Computed values

Within r2SCAN+D3, cerium tritelluride (No. 63) is found to have a m_spin(Ce) of 0.94 μ_B.